First-principles data

Formula & Space group & Theory & Result \\
\hline
Y4C2SbS & P-6m2 & r²SCAN & field gradient Vzz (S) 1.62 ×10²¹ V/m²; field gradient's asymmetry (S) 0.00; quadrupole coupling size (S) 2.71 MHz; highest NQR line (S) 1.36 MHz \\
NaCuPaSe$_4$ & P2$_1$/m & r²SCAN & field gradient Vzz (Na) -0.63 ×10²¹ V/m²; field gradient's asymmetry (Na) 0.84; quadrupole coupling size (Na) 1.58 MHz; highest NQR line (Na) 0.878 MHz; field gradient Vzz (Cu) -4.34 ×10²¹ V/m²; field gradient's asymmetry (Cu) 0.56 \\
tetragonal CsN3 & I4/mcm & r²SCAN & field gradient Vzz (Cs) -1.36 ×10²¹ V/m²; field gradient's asymmetry (Cs) 0.00; quadrupole coupling size (Cs) 0.113 MHz; highest NQR line (Cs) 0.024 MHz \\
Ti2CoAg & P4/mmm & r²SCAN & field gradient Vzz (Ti) 1.70 ×10²¹ V/m²; field gradient's asymmetry (Ti) 0.00; quadrupole coupling size (Ti) 10.2 MHz; highest NQR line (Ti) 2.18 MHz; field gradient Vzz (Co) 1.60 ×10²¹ V/m²; field gradient's asymmetry (Co) 0.00 \\
grossite (calcium dialuminate) & - & r²SCAN & field gradient Vzz (Ca) -2.85 ×10²¹ V/m²; field gradient's asymmetry (Ca) 0.19; quadrupole coupling size (Ca) 2.81 MHz; highest NQR line (Ca) 0.601 MHz \\
Cs3SI & Pnma & r²SCAN+rVV10 & field gradient Vzz (S) 1.06 ×10²¹ V/m²; field gradient's asymmetry (S) 0.25; quadrupole coupling size (S) 1.77 MHz; highest NQR line (S) 0.895 MHz; field gradient Vzz (I) 2.44 ×10²¹ V/m²; field gradient's asymmetry (I) 0.99 \\
Ti$_4$Ta$_2$Ge$_5$ & Ibam & r²SCAN & field gradient Vzz (Ta) -20.4 ×10²¹ V/m²; field gradient's asymmetry (Ta) 0.74; quadrupole coupling size (Ta) 1560 MHz; highest NQR line (Ta) 315 MHz \\
Sc$_3$N$_2$ & R-3m & r²SCAN & field gradient Vzz (N) 0.41 ×10²¹ V/m²; field gradient's asymmetry (N) 0.00; quadrupole coupling size (N) 0.202 MHz; highest NQR line (N) 0.152 MHz \\